Hf_In near the a-HfO2/a-In2O3 interface, 6-coordinated site (all O) in amorphous In2O3, 3.0 Å away from interface 1 / HSE06 (remark: one site in one model; a metastable level; the glass itself may hold the carrier; includes rebonding) / Franck–Condon (vertical) transition level from charge +2 to +1, above E_v of a-In2O3 1.80 eV / E(q = +1, geometry of q = +2) − E(q = +1, relaxed geometry) 1.29 eV / mass-weighted displacement ΔQ between charge states +2 and +1 9.3 amu^½ Å